First-principles data

Q: What does DFT (PBEsol) give for wurtzite ZnO with Mg on 16.7% of the cation sites ((0001) film at +1% biaxial strain, one quasi-random Zn40Mg8O48 cell, lowest unconstrained path found for polarization reversal in 48 formula units) (remark: not checked against measurements)?
A: The transition-state energy for polarization switching, relative to the initial polar state is 53.6 meV per formula unit.

Task: estimate the optB88-vdW//rev-vdW-DF2 result for SiCl4* dissociation to SiCl3* + Cl* at the (0001) surface of ruthenium (remark: not checked against measurements).
Answer: ΔE_rxn (species adsorbed separately) -2.32 eV

Task: estimate the ωB97M-V/SMD//B3LYP-D4 with no outer waters result for the aqueous conversion of [Ge(OH)2(H2O)] (trigonal pyramidal, singlet) to [Ge(OH)2(H2O)2] (seesaw, singlet) (balancing H2O in the liquid state) (remark: not checked against measurements).
Answer: ΔG⦵ at 25 °C 15.8 kJ mol⁻¹

Q: What does LAK + Landauer transport give for S substituting for Si at the (112)[1-10] symmetric tilt grain boundary in C11b MoSi2 (2.44 solute atoms per nm²) (remark: the same calculation in r2SCAN missed its lab check on pure metals' clean boundaries; the functionals differ widely on the added resistance; may not be converged; sensitive to the cell, as the crystal has few channels)?
A: The excess specific resistance relative to the clean boundary is 0.7 fΩ m², the specific resistance is 17.1 fΩ m², the average probability of electron reflection is 66.5 % and the conductance per area from the Landauer formula is 0.03895 ×10¹⁵ S/m².

Q: What does DFT-LDA give for Mg-W co-doped wurtzite AlN with 25% Mg and 8.33% W on the cation sites (relaxed lattice parameters and positions (zero stress), one Al32Mg12W4N48 SQS, no configurational averaging) (remark: the gap is narrow, which makes responses unsure)?
A: The open-circuit longitudinal sound velocity along the c axis is 8.20 km s⁻¹.

Task: estimate the RPBE result for the Co_Al defect in Ni2Al3 in P-3m1, no. 164 (Wyckoff position 1a of Al).
Answer: μ_Co of the defect atom (local, > 0 if aligned with the cell moment) 1.82 μB

Task: estimate the PBEsol on r2SCAN geometries result for an extra Mo atom in amorphous Ru50Zr50 (relaxed from the largest voids, mean over sites) (remark: not checked against measurements; a learned potential made the glass).
Answer: formation energy with μ_Mo = E(bulk Mo) 0.89 eV

Task: estimate the HSE06 on r2SCAN+rVV10 geometries result for polar o-ZrO2 with 6.25% of the cations replaced by Sm and 1.56% of the O sites left vacant as compensation (zero external stress, single Zr30Sm2O63 SQS cell, concerted ferroelectric switching by O migration across the cation layers via Pbcm) (remark: 4f levels left out).
Answer: theoretical energy gap (at the transition state) 4.73 eV

Q: What does r2SCAN+rVV10 give for Sn-substituted perovskite BaTiO3 (3 Sn on Ti sites per 8 formula units) (SG Cm, 1 SQS cell, unstressed) (remark: not checked against measurements)?
A: The fraction of O character at the top of the valence band is 0.99, the normalized projection of the CBM onto Ti atoms is 0.86 and the normalized projection of the CBM onto O atoms is 0.13.

Task: estimate the CCSD(T)//PBE0-D3(BJ) result for the gas-phase reaction SiCl3CH2CHCH2 → CH2CHCH2Cl + SiCl2 (remark: not checked against measurements).
Answer: ΔH_rxn at 298 K 307.9 kJ mol⁻¹

Q: What does r2SCAN-D4/SMD//B3LYP-D4 with no outer waters give for the aqueous conversion of [Fe(C3H2O4)(H2O)4] (octahedral, quintet, ligand bound by 2 carboxyl O) to [Fe(C3H2O4)(H2O)5] (octahedral, quintet, ligand bound by 1 carboxyl O) (balanced by liquid water; ligand, in any protonation state: malonate) (remark: not checked against measurements)?
A: The ΔG⦵ at 25 °C is 18.5 kJ mol⁻¹.

Q: What does ωB97X-D3(BJ) give for the reactant complex of the gas-phase ligand exchange PtF6 + AlH3 → PtHF5 + AlH2F (triplet)?
A: The Al–F distance (bond formed in the reaction) is 1.84 Å and the MBO of the Al–F bond that forms in the reaction is 0.61.

Task: estimate the r2SCAN with HSE06 band edges result for the Cr_i defect in polar orthorhombic HfO2 in Pca21, no. 29 (remark: a lower state may be missing; less sure for a partly filled d or f shell; a charge may not be stable; the host's gap may be too narrow).
Answer: (3+/2+) thermodynamic transition level above the valence band edge 3.67 eV, (3+/2+) thermodynamic transition level below the conduction band edge 2.41 eV, (2+/1+) thermodynamic transition level above the valence band edge 3.89 eV and (2+/1+) thermodynamic transition level below the conduction band edge 2.20 eV

Q: What does RPBE//rev-vdW-DF2 give for the reaction Ta(N(CH3)2)2* → Ta(N(CH3)2)* + N(CH3)2* on Al-terminated Al3Ta(110) (remark: this method puts whole depositions too far uphill)?
A: The ΔE_rxn (species adsorbed separately) is -0.14 eV.

Task: estimate the PBEsol on HSE06 geometries result for F on O's site next to N on O's site in bixbyite In2O3 in Ia-3 (charge +1, spin 1/2, about C1 symmetry, nucleus: In with 5 O at 2.09 to 2.21 Å and 1 N at 2.54 Å, 2.54 Å from the atom with the most spin).
Answer: integrated spin magnetization in the atom's Voronoi volume 0.015 electrons

Q: What does rev-vdW-DF2//r2SCAN+rVV10 give for the reaction [C2H3O2]* + HfCl4 → Cl* + [C2H3O2]HfCl3* at a full inhibitor layer of acetic acid (bound by AcOH + OH* → C2H3O2* + H2O; 3.8 per nm²) on disordered RuO2 layer on Ru(0001), with 3.8 OH per nm² (a model of ruthenium's native oxide) (1.57 nm² cell) (remark: not checked against measurements; from a constrained structure, not a true saddle; its electronic state is in doubt; one patch of a glass that a learned potential made)?
A: The ΔE‡ relative to the separated reactants is 0.32 eV and the energy barrier with respect to the adsorbed state is 1.92 eV.

Q: What does rev-vdW-DF2 give for the reaction NbH3Cp2(g) + 2 SiH3CH3(g) → NbSi2(s) + 2 CpH(g) + 5/2 H2(g) + 2 CH4(g) (remark: this method missed its lab check, putting depositions too far uphill)?
A: The electronic energy change of the reaction, ΔE is -1.32 eV, the free energy change of the reaction at 200 °C, 1 bar of each gas is -3.24 eV, the free energy change of the reaction at 300 °C, 1 bar of each gas is -3.66 eV and the free energy change of the reaction at 400 °C, 1 bar of each gas is -4.07 eV.

Task: estimate the CCSD(T)//ωB97X-D3(BJ) result for the RuH2 + H⁻ channel of DEA to gaseous RuH3 (remark: not checked against measurements).
Answer: thermochemical onset at 0 K 1.85 eV

Task: estimate the ωB97M-V//r2SCAN+rVV10 result for the reaction HfCl4 → HfCl3* + Cl* at a full inhibitor layer of (dimethylamino)trimethylsilane (bound by SiMe3(NMe2) + H* → SiC3H9* + C2H7N; 3.4 per nm²) on a-InGaZnO4 (6.9 OH/nm²) (in-plane cell area 1.16 nm²) (remark: not checked against measurements; from a constrained structure, not a true saddle; one patch of a glass that a learned potential made; the slab has a lower form).
Answer: ΔE‡ relative to the separated reactants 0.68 eV, energy barrier with respect to the adsorbed state 1.11 eV and shift of the transition-state energy by the inhibitor, inhibited less uninhibited surface, each at its best site 2.62 eV

Q: What does LC-ωPBE-D3(BJ)/SMD//B3LYP-D4 give for the attack of HF2⁻, accompanied by NH4⁺, that cleaves the Si–Ge bond of SiH2(GeH3)-GeH3 (a molecular model of SiGe) in water (3 additional explicit water molecules, 1 M preassociated etchant, associative pathway) (remark: this method missed its lab check)?
A: The ΔG(separated reactants → reactant complex) at 25 °C is 23.0 kJ mol⁻¹, the Gibbs activation energy ΔG‡ of TS1 measured from the separate reactants (2 H transfers with formation of the Si-F bond, 25 °C) is 78.6 kJ mol⁻¹, the Gibbs free energy of the first intermediate (adduct) relative to the separated reactants at 25 °C is 68.8 kJ mol⁻¹, the free energy of intermediate 2, with the bond cleaved and a new group on the centre, relative to the isolated reactants at 25 °C is 104.5 kJ mol⁻¹, the Gibbs free energy change ΔG from the free reactants to the 3rd intermediate (bond broken, central atom bearing a new group) at 25 °C is 98.2 kJ mol⁻¹ and the Gibbs free energy of the product complex relative to the separated reactants at 25 °C is -40.6 kJ mol⁻¹.

Task: estimate the r2SCAN meta-GGA result for interstitial B at the Σ7 (321)[-111] symmetric tilt grain boundary in bcc W (1 B/(0.38 nm² GB), tension ⊥ GB, T = 0 K, fixed lateral cell, 60-site bicrystal, min. width 5.5 Å, GB–GB distance 13 Å, ε vs. clean bicrystal length, tension > 0) (remark: not fully relaxed).
Answer: normal stress at 16.5% elongation 23.7 GPa and normal stress at 18% elongation 23.6 GPa

Task: estimate the HSE06 hybrid DFT result for a vanadium dopant on a Si site in low quartz (SiO2) (charge 0, spin 1/2, about C2 symmetry, nucleus: V with 4 O at 1.76 to 1.77 Å, part of the defect and with the most spin).
Answer: integrated spin magnetization in the atom's Voronoi volume 0.921 electrons, s-projected spin magnetization within the atom's PAW sphere 0.006 electrons, p-orbital spin population in the atom's PAW sphere 0.004 electrons and integrated d spin density inside the atomic PAW sphere 0.918 electrons

Q: What does LC-ωPBE-D3(BJ)/SMD//B3LYP-D4 give for Si–O bond cleavage in Si(OSiH3)F2-OSiH3 (a cluster model of SiO2) by NH2O⁻ in aqueous solution (3 additional explicit water molecules, 1 M etchant, associative mechanism) (remark: this method missed its lab check)?
A: The ΔG(separated reactants → reactant complex) at 25 °C is 28.7 kJ mol⁻¹, the free energy of TS1 (Si–O formation with H transfer) relative to the isolated reactants at 25 °C is 31.7 kJ mol⁻¹, the Gibbs free energy of the first intermediate (adduct) relative to the separated reactants at 25 °C is -59.2 kJ mol⁻¹, the Gibbs energy of the Si–O bond-forming transition state (TS2) at 25 °C measured from the reactants at infinite separation is -15.9 kJ mol⁻¹, the Gibbs free energy change from the separated reactants to the second intermediate, an adduct, at 25 °C is -40.2 kJ mol⁻¹ and the G_rel of the 3rd TS (Si-O bond-breaking step, T = 25 °C, zero at isolated reactants) is 8.1 kJ mol⁻¹.

Q: What does scalar-relativistic r2SCAN give for a neutral O atom interacting with a neutral Fe atom in vacuum (sign convention: + for a positive Fe end, state: lowest found)?
A: The μ at 0.4 Å separation is -0.87 D, the μ at 0.45 Å separation is 0.17 D, the μ at 0.5 Å separation is -0.94 D, the μ at 0.6 Å separation is -1.88 D, the μ at 0.7 Å separation is -2.34 D and the μ at 0.8 Å separation is -2.40 D.